First-principles data

chalcopyrite copper gallium ditelluride, wavelength: 589 | HSE06 with independent particles | HSE06 high-frequency dielectric constant in the independent-particle approximation: 9.05; vs lab value: electronic permittivity 8 (chalcopyrite, from refractive index squared)